DFT results

When Pd (fcc, Fm-3m) is measured, the mean surface energy is 2.1 J/m². With SevenNet-0 (machine-learned potential), we obtain for the (001) surface plane of Pd (Fd3̄m, cubic) (slab thickness = 4.8 Å) a surface energy γ of 1.57 J/m².

Calculations on the (112̄0) surface plane of wurtzite InSb (slab thickness = 9.4 Å) with MS2 (remark: doubtful: it includes the strain energy of another functional's geometry) yield a surface energy γ of 0.40 J/m².

Calculations on the (112̄0) surface plane of ordered PbS₀.₆Te₀.₄ (R3̄m, rhombohedral) (slab thickness = 8.6 Å) with PET-MAD-S 1.6 (machine-learned potential) yield a surface energy γ of 0.25 J/m².

Calculations on the (112̄0) surface plane of AuAg₃ (R3̄m, rhombohedral) (slab thickness = 5.7 Å) with EAM (force field) yield a surface energy γ of 1.09 J/m².

With LDA, we obtain for the (112̄0) surface plane of NiAs-type NiS (slab thickness = 3.4 Å) a surface energy γ of 0.47 J/m².

With PBEsol, we obtain for the (111) surface plane of NiCu₂ (Fm3̄m, cubic) (slab thickness = 9.3 Å) a surface energy γ of 1.29 J/m².

With PET-OMat-S (machine-learned potential), we obtain for the (100) surface plane of ordered Ga₀.₈Al₀.₂As₀.₈Sb₀.₂ (Imm2, orthorhombic) (slab thickness = 4.1 Å) a surface energy γ of 0.44 J/m².

With LDA, we obtain for the (010) surface plane of K₂PdO₂ (Immm, orthorhombic) (slab thickness = 5.3 Å) (remark: doubtful: it includes the strain energy of another functional's geometry) a surface energy γ of 0.55 J/m².

Calculations on the (100) surface plane of MnP-type PtSi (slab thickness = 8.4 Å) with LDA (remark: doubtful: it includes the strain energy of another functional's geometry) yield a surface energy γ of 1.88 J/m².

With r2SCAN, we obtain for the (110) surface plane of rutile-type RhO₂ (slab thickness = 12.7 Å) a surface energy γ of 1.48 J/m².

Calculations on the (112̄0) surface plane of AgInTe₂ (R3m, rhombohedral) (slab thickness = 7.0 Å) with PET-OMat-S (machine-learned potential) yield a surface energy γ of 0.20 J/m².

Calculations on the (001) surface plane of Ni₃Al₄ (C2/m, monoclinic) (slab thickness = 9.1 Å) with PET-OMAD-S (machine-learned potential) yield a surface energy γ of 1.61 J/m².

In experiments on the (110) surface of ZnTe (F-43m), the surface energy is 0.56 J/m² ((110) face, fracture energy, fracture experiments). Calculations on the (110) surface plane of ZnTe (F4̄3m, cubic) (slab thickness = 10.7 Å) with Stillinger-Weber (force field) yield a surface energy γ of 0.72 J/m².

With r2SCAN, we obtain for the (110) surface plane of NiRu (P4/mmm, tetragonal) (slab thickness = 10.9 Å) (remark: doubtful: it includes the strain energy of another functional's geometry) a surface energy γ of 2.85 J/m².

Calculations on the (001) surface plane of YNbO₄ (P2/c, monoclinic) (slab thickness = 5.3 Å) with r2SCAN yield a surface energy γ of 0.99 J/m².

With PET-MAD-S 1.6 (machine-learned potential), we obtain for the (100) surface plane of Si₂CGe (Pmn2₁, orthorhombic) (slab thickness = 4.9 Å) a surface energy γ of 1.01 J/m².

With PBEsol+D3, we obtain for the (110) surface plane of cubic AlSb (slab thickness = 13.2 Å) (remark: doubtful: it includes the strain energy of another functional's geometry) a surface energy γ of 0.77 J/m².

With LDA (VWN), we obtain for the (0001) surface plane of LuAl₃ (P6₃/mmc, hexagonal) (slab thickness = 9.2 Å) (remark: doubtful: it includes the strain energy of another functional's geometry) a surface energy γ of 1.47 J/m².

With CHGNet 0.3.0+D3(BJ) (machine-learned potential), we obtain for the (11-20) surface of Ga3AlAs4 (P3m1) (10.1 Å film) a surface energy γ of 0.52 J/m².

With r2SCAN, we obtain for the (100) surface of B3Sb2As (Imm2) (5.4 Å film) a surface energy γ of 1.33 J/m².

Calculations on the (100) surface of TiSnO4 (Pmn21) (4.6 Å film) with MACE-MPA-0 (machine-learned potential) yield a surface energy γ of 1.67 J/m².

With SevenNet-l3i5 (machine-learned potential), we obtain for the (001) surface plane of IrSi (P2₁3, cubic) (slab thickness = 4.7 Å) a surface energy γ of 0.91 J/m².

Calculations on the (110) surface of Sn3Si (I-42d) (11.2 Å film) with LDA (remark: doubtful: it includes the strain energy of another functional's geometry) yield a surface energy γ of 0.57 J/m².

Calculations on the (11-20) surface of Y2ScInN4 (R-3m) (8.5 Å film) with PET-OMAD-S (machine-learned potential) yield a surface energy γ of 2.21 J/m².